Ni₃Ti₂ZrSi₃ (P3m1), biaxially strained by +3% in the (0001) plane, cell otherwise fixed
functional: r²SCAN
remark: doubtful
static relative permittivity: 27

HfTi₃C₂N₂ (Cmmm), with the lattice vectors of Ti₃NbC₂N₂
functional: r²SCAN
electron-phonon resistivity at 300 K: 18 μΩ-cm

Pb2Sb2STe4 (R3m)
functional: r²SCAN+rVV10
atomic volume: 32 Å³/atom

CuIrV₂ (P4/mmm)
functional: r²SCAN+SOC
atomic volume: 13 Å³/atom

Bi₂Se₂ICl (Cm)
functional: r²SCAN+D3(BJ)
atomic volume: 33 Å³/atom

B19 PtTi (Pmma), under biaxial strain of -1% in the (001) plane
functional: EAM (force field)
remark: without LO-TO splitting
ω_max(Γ): 268 cm^-1

InTlK₂O₄ (P2/m)
functional: r²SCAN
average electron effective mass: 0.33 m₀

AlK₂H₅ (P4/mmm)
functional: r²SCAN
enthalpy of formation: -0.3 eV/atom

V3Mn6Al2Ga (Immm)
functional: GGA-PBEsol
remark: doubtful
net magnetic moment μ: 0.5 μB/atom

WC-type MoC, under biaxial strain of -1% in the (0001) plane
functional: LDA
atomic volume: 10 Å³/atom

BiGa₂Rh₄V₄Sb (I4̄)
functional: GGA-PBEsol
elastic stiffness constant C33: 217.8 GPa
elastic stiffness constant C44: 52.65 GPa
isotropic Poisson ratio (VRH): 0.363
polycrystalline P-wave velocity: 5.094 km s⁻¹
S-wave velocity of the polycrystalline material: 2.359 km s⁻¹
θ_D from the mean sound velocity: 307.0 K

IrPbNaH₆ (P3m1)
functional: rMGGAC
average electron effective mass: 0.69 m₀

TaGe₂ (P6₂22)
functional: PBEsol+SOC
density of states N(E) averaged over approximately E_F ± 0.2 eV: 0.370 states/eV per atom

Al₂AuAgLa₈ (I4/mmm)
functional: r²SCAN
remark: doubtful: the cells may differ in a second way, such as a distortion that only some of them made, so their differences needn't come from the stated change
ω_max(Γ) of the simulation cell: 219.8 cm^-1

hexagonal GaN, uniaxial [11̄00] strain of -2.4%
functional: B3LYP
calculated bandgap energy: 3.5 eV
measured: unstrained GaN (2H, P63mc): band gap = 3.39 eV (300 K)

MgKSb (P4/nmm)
functional: GGA-PBEsol
remark: without LO-TO splitting
ω_max(Γ): 266 cm^-1